Computed values

[r2SCAN+rVV10] monoclinic AlSc3YN5 (Cm), V_Sc^{0} defect (site 3 of 3), 50-atom cell (remark: doubtful: the moment doesn't fit the electron count, so bands are partly filled on this k-mesh): net spin moment of the cell = 1.685 μB, largest spin moment on one atom = 0.452 μB
[DFT-LDA] GaAlO3 (R-3), Zn substituting for Al, 12.5% Zn: net spin moment of the cell = 1 μB, largest spin moment on one atom = 0.124 μB
[MS2] HAl5O8 (P63mc), Sn substituting for Al (site 2 of 3), 1 in 10 (remark: doubtful: the moment doesn't fit the electron count, so bands are partly filled on this k-mesh): net spin moment of the cell = 0.875 μB, largest spin moment on one atom = 0.353 μB
[AM05] hexagonal Na6PBi (P-6m2), V_Na^{0} defect (3-fold site), 24-atom cell (remark: doubtful: the moment doesn't fit the electron count, so bands are partly filled on this k-mesh): net spin moment of the cell = 0.557 μB, largest spin moment on one atom = 0.080 μB
[GGA-PBEsol] CsVBr3 (P63/mmc), neutral Cs vacancy, 30-atom cell (remark: not the ground state): net spin moment of the cell = 17 μB, largest spin moment on one atom = 2.346 μB
[r²SCAN] Sn3SSe5, Bi_Se defect (site 4 of 5) in a sheet, 1 in 15 (remark: doubtful: the moment doesn't fit the electron count, so bands are partly filled on this k-mesh): net spin moment of the cell = 0.778 μB, largest spin moment on one atom = 0.166 μB
[HSEsol] trigonal ordered TlGaS0.5Se1.5 (P3m1), P_Se defect (site 2 of 3), 8.33% P (remark: doubtful): net spin moment of the cell = 0.500 μB, largest spin moment on one atom = 0.082 μB
[rVV10] montroydite (HgO) (Pnma), P substituting for O, 1 in 16: net spin moment of the cell = 1 μB, largest spin moment on one atom = 0.271 μB